Relaxed structures from a DFT study of CO2 adsorbed on hydroxylated β-Ga2O3(010), with 5.8 terminal OH and 5.8 bridging OH per nm²

They can include metastable forms and reference structures, such as a clean host or a free molecule. Learned potentials proposed many of the starting structures, and made any amorphous part.

A slab (CGa48H32O90), relaxed in r2SCAN+rVV10 with the first 64 atoms held:
171
Lattice="11.595 0 0 -2.9132 11.8541 0 0 0 29" pbc="T T F"
H 0.086 2.013 5
H 5.877 2.017 5.003
H 3.481 5.823 5.08
H 9.279 5.826 5.08
H 0.776 6.104 5.14
H 6.575 6.106 5.142
H 3.143 9.469 5.338
H 8.938 9.467 5.337
O 2.661 6.245 5.365
O 8.458 6.245 5.366
O -0.102 5.953 5.536
O 5.697 5.956 5.538
O 2.764 10.25 5.752
O 8.56 10.249 5.751
O -0.211 1.915 5.909
O 5.583 1.913 5.912
H -0.789 7.461 6.334
H 5.008 7.463 6.335
H 4.661 0.448 6.402
H 10.461 0.448 6.402
H -1.98 11.414 6.382
H 3.818 11.414 6.382
H 4.384 3.201 6.571
H 10.173 3.206 6.567
Ga 0.117 4.928 7.009
Ga 5.914 4.929 7.009
Ga 2.827 6.977 6.999
Ga 8.624 6.977 7
O 1.466 0.061 7.066
O 7.263 0.061 7.067
O -1.32 7.886 7.054
O 4.476 7.888 7.054
O 1.3 11.826 7.138
O 7.098 11.827 7.137
O 1.547 3.789 7.156
O 7.344 3.789 7.156
O 4.306 3.982 7.152
O 10.102 3.982 7.155
O 1.374 8.075 7.207
O 7.172 8.075 7.207
Ga 1.709 9.922 7.244
Ga 7.506 9.922 7.244
Ga 1.116 1.959 7.26
Ga 6.912 1.959 7.261
Ga 2.921 4.041 8.534
Ga 8.717 4.042 8.535
Ga 4.236 1.048 8.644
Ga 10.034 1.049 8.644
O 2.686 2.036 8.598
O 8.483 2.036 8.598
O 0.06 5.902 8.586
O 5.857 5.903 8.587
O 2.857 5.961 8.554
O 8.654 5.961 8.554
Ga -0.029 7.827 8.558
Ga 5.768 7.827 8.558
O 0.17 9.835 8.603
O 5.967 9.835 8.604
Ga -1.381 10.825 8.586
Ga 4.416 10.825 8.587
O 2.834 9.941 8.747
O 8.632 9.941 8.747
O 0.025 1.931 8.768
O 5.823 1.93 8.769
O 4.151 3.978 10.047
O 9.948 3.978 10.047
O -1.293 7.881 10.038
O 4.505 7.88 10.041
O 1.542 3.846 10.132
O 7.34 3.847 10.133
Ga -0.034 4.837 10.068
Ga 5.763 4.838 10.069
Ga 2.898 7.003 10.072
Ga 8.694 7.004 10.072
O 1.331 8.015 10.139
O 7.128 8.015 10.14
O 4.277 0.049 10.189
O 10.073 0.048 10.189
Ga 1.329 1.867 10.22
Ga 7.128 1.868 10.221
Ga 1.55 9.993 10.214
Ga 7.347 9.993 10.214
O -1.401 11.813 10.158
O 4.396 11.813 10.159
Ga 2.985 4.041 11.56
Ga 8.783 4.042 11.562
O 0.05 5.903 11.568
O 5.848 5.903 11.569
O 2.815 5.959 11.59
O 8.612 5.959 11.589
Ga -0.126 7.819 11.562
Ga 5.67 7.819 11.569
O 0.091 9.8 11.649
Ga 4.355 1.065 11.733
Ga 10.151 1.063 11.736
O 0.173 1.921 11.743
O 5.971 1.925 11.744
O 2.778 2.06 11.659
O 8.574 2.06 11.66
O 5.888 9.799 11.65
O 2.707 9.941 11.749
O 8.504 9.94 11.748
Ga -1.478 10.812 11.714
Ga 4.32 10.813 11.716
O 4.294 4.011 13.001
O 10.09 4.007 13.001
O -1.412 7.842 13.016
O 4.386 7.838 13.026
Ga 0.083 4.891 13.085
Ga 5.882 4.896 13.088
Ga 2.801 6.954 13.136
Ga 8.596 6.96 13.131
O 1.637 3.908 13.165
O 7.437 3.913 13.173
O 1.248 7.944 13.164
O 7.039 7.941 13.166
Ga 1.445 9.96 13.235
Ga 7.239 9.957 13.235
O 4.265 0.034 13.255
O 10.062 0.03 13.257
Ga 1.41 1.895 13.258
Ga 7.21 1.896 13.259
O -1.435 11.828 13.264
O 4.36 11.828 13.265
Ga 3.207 3.995 14.512
Ga 9.009 3.992 14.517
Ga -0.29 7.847 14.522
Ga 5.5 7.851 14.543
O 0.019 1.969 14.64
O 5.819 1.969 14.643
O 2.781 2.168 14.636
O 8.581 2.163 14.633
O 0.11 5.947 14.611
O 5.902 5.943 14.625
O 0.04 9.694 14.582
O 5.833 9.695 14.583
O 2.849 5.884 14.673
O 8.667 5.894 14.674
O 2.737 9.894 14.748
O 8.545 9.88 14.734
Ga 4.21 1.028 14.821
Ga 10.007 1.02 14.826
Ga -1.406 10.801 14.81
Ga 4.39 10.803 14.812
H -0.029 2.74 15.233
H 5.776 2.741 15.236
H 5.41 5.432 15.319
H -0.342 5.458 15.339
H 9.253 6.4 15.321
H 3.38 6.403 15.353
H 2.203 10.32 15.462
H 8.01 10.266 15.466
O 10.322 4.05 15.877
O 4.533 4.055 15.863
O -1.355 7.512 16.011
O 4.399 7.503 16.009
H -1.835 8.282 16.332
O 1.518 11.846 16.283
O 7.326 11.848 16.291
H 3.98 8.28 16.391
O -1.245 11.538 16.439
O 4.56 11.538 16.442
H 0.837 0.079 16.731
H 6.653 0.104 16.73
O 7.295 7.777 16.715
H 0.643 11.691 16.682
H 6.454 11.689 16.693
H 10.001 4.033 16.782
H 4.245 4.072 16.779
C 7.262 6.676 17.086
O 7.237 5.583 17.471

A slab (CGa48H32O90), relaxed in r2SCAN+rVV10 with the first 64 atoms held:
171
Lattice="11.595 0 0 -2.9132 11.8541 0 0 0 29" pbc="T T F"
H 0.086 2.013 5
H 5.877 2.017 5.003
H 3.481 5.823 5.08
H 9.279 5.826 5.08
H 0.776 6.104 5.14
H 6.575 6.106 5.142
H 3.143 9.469 5.338
H 8.938 9.467 5.337
O 2.661 6.245 5.365
O 8.458 6.245 5.366
O -0.102 5.953 5.536
O 5.697 5.956 5.538
O 2.764 10.25 5.752
O 8.56 10.249 5.751
O -0.211 1.915 5.909
O 5.583 1.913 5.912
H -0.789 7.461 6.334
H 5.008 7.463 6.335
H 4.661 0.448 6.402
H 10.461 0.448 6.402
H -1.98 11.414 6.382
H 3.818 11.414 6.382
H 4.384 3.201 6.571
H 10.173 3.206 6.567
Ga 0.117 4.928 7.009
Ga 5.914 4.929 7.009
Ga 2.827 6.977 6.999
Ga 8.624 6.977 7
O 1.466 0.061 7.066
O 7.263 0.061 7.067
O -1.32 7.886 7.054
O 4.476 7.888 7.054
O 1.3 11.826 7.138
O 7.098 11.827 7.137
O 1.547 3.789 7.156
O 7.344 3.789 7.156
O 4.306 3.982 7.152
O 10.102 3.982 7.155
O 1.374 8.075 7.207
O 7.172 8.075 7.207
Ga 1.709 9.922 7.244
Ga 7.506 9.922 7.244
Ga 1.116 1.959 7.26
Ga 6.912 1.959 7.261
Ga 2.921 4.041 8.534
Ga 8.717 4.042 8.535
Ga 4.236 1.048 8.644
Ga 10.034 1.049 8.644
O 2.686 2.036 8.598
O 8.483 2.036 8.598
O 0.06 5.902 8.586
O 5.857 5.903 8.587
O 2.857 5.961 8.554
O 8.654 5.961 8.554
Ga -0.029 7.827 8.558
Ga 5.768 7.827 8.558
O 0.17 9.835 8.603
O 5.967 9.835 8.604
Ga -1.381 10.825 8.586
Ga 4.416 10.825 8.587
O 2.834 9.941 8.747
O 8.632 9.941 8.747
O 0.025 1.931 8.768
O 5.823 1.93 8.769
O 4.151 3.978 10.047
O 9.948 3.979 10.047
O -1.293 7.88 10.041
O 4.504 7.882 10.038
O 1.542 3.847 10.133
O 7.339 3.847 10.132
Ga -0.035 4.838 10.068
Ga 5.762 4.837 10.068
Ga 2.897 7.004 10.07
Ga 8.695 7.003 10.072
O 1.33 8.015 10.14
O 7.128 8.015 10.139
O 4.275 0.048 10.189
O 10.074 0.049 10.188
Ga 1.329 1.868 10.22
Ga 7.127 1.867 10.22
Ga 1.549 9.992 10.214
Ga 7.347 9.993 10.214
O -1.402 11.813 10.158
O 4.396 11.813 10.159
Ga 2.984 4.042 11.561
Ga 8.782 4.042 11.56
O 0.05 5.903 11.569
O 5.846 5.903 11.568
O 2.814 5.96 11.588
O 8.611 5.959 11.59
Ga -0.129 7.819 11.569
Ga 5.672 7.82 11.561
O 0.089 9.8 11.649
O 5.888 9.8 11.649
Ga 4.352 1.063 11.735
Ga 10.151 1.065 11.733
O 0.172 1.925 11.743
O 5.969 1.921 11.743
O 2.775 2.061 11.659
O 8.574 2.06 11.659
O 2.705 9.94 11.748
O 8.504 9.941 11.749
Ga -1.478 10.814 11.715
Ga 4.318 10.812 11.715
O 4.291 4.007 13
O 10.09 4.012 13.002
O -1.412 7.838 13.026
O 4.385 7.844 13.015
Ga 0.083 4.897 13.089
Ga 5.878 4.891 13.085
Ga 2.797 6.963 13.128
Ga 8.597 6.953 13.136
O 1.637 3.914 13.173
O 7.433 3.908 13.165
O 1.24 7.941 13.166
O 7.044 7.944 13.163
Ga 1.439 9.958 13.235
Ga 7.24 9.961 13.234
O 4.263 0.031 13.256
O 10.061 0.034 13.254
Ga 1.41 1.897 13.259
Ga 7.205 1.895 13.258
O -1.439 11.829 13.264
O 4.361 11.828 13.265
Ga 3.209 3.993 14.515
Ga 9.002 3.995 14.512
Ga 5.506 7.847 14.522
Ga -0.299 7.852 14.544
O 0.019 1.969 14.643
O 5.813 1.971 14.639
O 2.781 2.164 14.633
O 8.576 2.168 14.636
O 0.102 5.943 14.627
O 5.904 5.946 14.61
O 0.032 9.696 14.582
O 5.836 9.694 14.582
O 2.87 5.896 14.669
O 8.643 5.883 14.672
O 2.745 9.881 14.733
O 8.532 9.896 14.748
Ga 4.207 1.021 14.825
Ga 10.004 1.027 14.82
Ga -1.41 10.804 14.812
Ga 4.39 10.801 14.81
H -0.029 2.744 15.232
H 5.766 2.74 15.235
H -0.393 5.434 15.32
H 5.448 5.457 15.337
H 3.456 6.402 15.315
H 9.174 6.402 15.353
H 2.21 10.268 15.465
H 7.997 10.322 15.462
O 4.519 4.052 15.877
O 10.329 4.054 15.863
O -1.407 7.505 16.006
O 4.441 7.513 16.012
H 3.968 8.287 16.332
O 1.526 11.849 16.289
O 7.311 11.847 16.283
H -1.829 8.283 16.383
O -1.24 11.541 16.441
O 4.548 11.538 16.44
H 0.853 0.106 16.73
H 6.629 0.078 16.73
O 1.49 7.757 16.698
H 0.654 11.691 16.692
H 6.437 11.693 16.683
H 4.195 4.045 16.782
H 10.04 4.051 16.779
C 1.502 6.654 17.065
O 1.52 5.56 17.448

A slab (CGa48H32O90), relaxed in r2SCAN+rVV10 with the first 64 atoms held:
171
Lattice="11.595 0 0 -2.9132 11.8541 0 0 0 29" pbc="T T F"
H 0.086 2.013 5
H 5.877 2.017 5.003
H 3.481 5.823 5.08
H 9.279 5.826 5.08
H 0.776 6.104 5.14
H 6.575 6.106 5.142
H 3.143 9.469 5.338
H 8.938 9.467 5.337
O 2.661 6.245 5.365
O 8.458 6.245 5.366
O -0.102 5.953 5.536
O 5.697 5.956 5.538
O 2.764 10.25 5.752
O 8.56 10.249 5.751
O -0.211 1.915 5.909
O 5.583 1.913 5.912
H -0.789 7.461 6.334
H 5.008 7.463 6.335
H 4.661 0.448 6.402
H 10.461 0.448 6.402
H -1.98 11.414 6.382
H 3.818 11.414 6.382
H 4.384 3.201 6.571
H 10.173 3.206 6.567
Ga 0.117 4.928 7.009
Ga 5.914 4.929 7.009
Ga 2.827 6.977 6.999
Ga 8.624 6.977 7
O 1.466 0.061 7.066
O 7.263 0.061 7.067
O -1.32 7.886 7.054
O 4.476 7.888 7.054
O 1.3 11.826 7.138
O 7.098 11.827 7.137
O 1.547 3.789 7.156
O 7.344 3.789 7.156
O 4.306 3.982 7.152
O 10.102 3.982 7.155
O 1.374 8.075 7.207
O 7.172 8.075 7.207
Ga 1.709 9.922 7.244
Ga 7.506 9.922 7.244
Ga 1.116 1.959 7.26
Ga 6.912 1.959 7.261
Ga 2.921 4.041 8.534
Ga 8.717 4.042 8.535
Ga 4.236 1.048 8.644
Ga 10.034 1.049 8.644
O 2.686 2.036 8.598
O 8.483 2.036 8.598
O 0.06 5.902 8.586
O 5.857 5.903 8.587
O 2.857 5.961 8.554
O 8.654 5.961 8.554
Ga -0.029 7.827 8.558
Ga 5.768 7.827 8.558
O 0.17 9.835 8.603
O 5.967 9.835 8.604
Ga -1.381 10.825 8.586
Ga 4.416 10.825 8.587
O 2.834 9.941 8.747
O 8.632 9.941 8.747
O 0.025 1.931 8.768
O 5.823 1.93 8.769
O 4.149 3.979 10.049
O 9.947 3.977 10.047
O -1.293 7.881 10.04
O 4.501 7.882 10.04
O 1.542 3.849 10.133
O 7.337 3.844 10.133
Ga -0.036 4.838 10.069
Ga 5.762 4.835 10.065
Ga 2.894 7.004 10.07
Ga 8.696 7.003 10.072
O 1.329 8.016 10.137
O 7.128 8.015 10.139
O 10.073 0.048 10.188
O 4.277 0.051 10.191
Ga 1.331 1.869 10.22
Ga 7.127 1.865 10.223
Ga 1.551 9.995 10.214
Ga 7.347 9.994 10.212
O -1.401 11.815 10.156
O 4.397 11.811 10.161
Ga 2.981 4.044 11.564
Ga 8.781 4.037 11.562
O 0.049 5.902 11.569
O 5.846 5.905 11.563
O 2.817 5.965 11.591
O 8.612 5.955 11.587
Ga -0.125 7.82 11.564
Ga 5.67 7.82 11.556
O 0.091 9.804 11.647
Ga 4.353 1.065 11.739
Ga 10.154 1.066 11.732
O 0.175 1.924 11.743
O 5.973 1.917 11.749
O 2.777 2.061 11.659
O 8.575 2.056 11.659
O 5.888 9.795 11.65
O 2.709 9.937 11.746
O 8.505 9.945 11.745
Ga -1.476 10.817 11.714
Ga 4.32 10.815 11.722
O 4.287 4.019 13.001
O 10.091 4.01 13.001
O -1.417 7.848 13.014
O 4.391 7.837 13.04
Ga 0.084 4.895 13.091
Ga 5.884 4.885 13.074
Ga 8.608 6.944 13.134
Ga 2.794 6.971 13.127
O 1.637 3.909 13.172
O 7.439 3.907 13.163
O 1.237 7.946 13.154
O 7.056 7.939 13.155
Ga 1.44 9.964 13.232
Ga 7.25 9.97 13.231
O 4.268 0.037 13.262
O 10.062 0.037 13.253
Ga 1.411 1.897 13.262
Ga 7.21 1.883 13.265
O -1.434 11.829 13.265
O 4.363 11.814 13.28
Ga 3.216 3.987 14.525
Ga 9.01 3.993 14.515
Ga 5.565 7.846 14.494
Ga -0.311 7.854 14.531
O 0.017 1.965 14.642
O 5.804 1.992 14.631
O 2.788 2.164 14.634
O 8.576 2.168 14.637
O 5.896 5.939 14.607
O 0.091 5.959 14.612
O 0.039 9.694 14.584
O 5.849 9.686 14.577
O 2.817 5.886 14.659
O 8.646 5.884 14.676
O 2.744 9.856 14.715
O 8.54 9.894 14.74
Ga 4.212 1.02 14.838
Ga 10.001 1.021 14.826
Ga -1.404 10.806 14.815
Ga 4.386 10.768 14.829
H -0.038 2.744 15.227
H 5.835 2.703 15.29
H 5.401 5.391 15.28
H -0.358 5.469 15.341
H 3.277 6.368 15.38
H 9.175 6.402 15.357
H 2.218 10.206 15.468
H 8.003 10.302 15.462
O 10.332 4.046 15.868
O 4.513 4.105 15.887
O -1.391 7.526 16.008
O 4.427 7.607 16.034
O 1.543 11.843 16.294
O 7.318 11.837 16.283
H -1.807 8.307 16.385
O -1.234 11.544 16.441
O 4.557 11.575 16.42
H 6.62 0.049 16.741
H 0.855 0.101 16.732
H 0.677 11.697 16.714
H 6.446 11.68 16.689
H 10.037 3.999 16.781
H 4.237 4.437 16.752
C 5.004 7.171 17.119
O 6.256 7.698 17.254
O 4.541 6.378 17.909
H 6.635 7.317 18.056
